Calculated properties

At the r²SCAN level, the (21-30) surface plane of B1 Ge3 Hf5 in P6_3/mcm shows an E_surf of 1.9 J/m^2.
According to r²SCAN, the (11-20) surface of CaBi3O6 in R-3 has an E_surf of 0.2 J/m^2.
At the r²SCAN level, the (221) surface plane of Co1 Ni2 Pt1 in P4/mmm shows an E_surf of 2.2 J/m^2.
According to r²SCAN, the (100) surface of YNiSi2 in Cmcm (no spin) has an E_surf of 1.7 J/m^2.
At the r²SCAN level, the (100) surface plane of Ge2 O6 Ti1 in Pnnm shows an E_surf of 1.0 J/m^2.
According to r²SCAN, the (10-11) surface plane of Mo1 N2 Ti1 in P6_3/mmc has an E_surf of 1.1 J/m^2.
According to r²SCAN, the (010) surface plane of S4 Tm3 in Cmmm has an E_surf of 0.7 J/m^2.
According to r²SCAN+rVV10, the (11-23) surface of (Se6)(Te3Se3) in R3 has an E_surf of 0.2 J/m^2.
At the r²SCAN level, the (20-21) surface plane of Ag2 Ba1 Mg3 in P6/mmm shows an E_surf of 0.7 J/m^2.
According to r²SCAN, the (010) surface plane of Cs2 Ge3 Hf3 O16 W1 in Cm has an E_surf of 0.8 J/m^2.
At the r²SCAN level, the (001) surface plane of Ag3 In1 Zn3 in I4mm shows an E_surf of 0.7 J/m^2.
At the r²SCAN level, the (20-21) surface plane of Mg1 Ni3 P4 Rh3 in P-6m2 (without spin polarization) shows an E_surf of 1.3 J/m^2.
According to r²SCAN+rVV10, the (10-14) surface plane of Li4 Pb1 Te3 in R-3m has an E_surf of 0.3 J/m^2.
At the r²SCAN level, the (010) surface plane of Au1 O3 V1 in Fmmm shows an E_surf of 0.1 J/m^2.
According to r²SCAN, the (120) surface plane of O4 Sr1 W1 in P2_1/c has an E_surf of 0.5 J/m^2.
According to r²SCAN, the (013) surface plane of Ge1 Se3 Si1 in Imma (remark: perhaps lowered by a distortion) has an E_surf of 0.1 J/m^2.
At the PBEsol level, the (0001) surface plane of C1 N1 Ti3 in R3m shows an E_surf of 2.1 J/m^2.
At the r²SCAN level, the (001) surface plane of Fe1 Sb1 Te1 in P2_1/c shows an E_surf of 0.5 J/m^2.
According to r²SCAN, the (113) surface plane of Al1 Cu1 Fe4 S8 in P-4 has an E_surf of 0.6 J/m^2.
According to r²SCAN, the (100) surface plane of In2 Mg1 S4 in Fd-3m has an E_surf of 0.5 J/m^2.
At the r²SCAN level, the (110) surface plane of Nb1 O4 Sc1 in I4_1 shows an E_surf of 0.7 J/m^2.
According to r²SCAN+rVV10, the (11-20) surface of GePH in R3m has an E_surf of 0.8 J/m^2.
At the r²SCAN level, the (102) surface plane of P1 Tl1 in P2_12_12_1 shows an E_surf of 0.2 J/m^2.
According to r²SCAN, the (311) surface plane of N1 Rh1 Ru1 Y4 Zr1 in C2 has an E_surf of 1.4 J/m^2.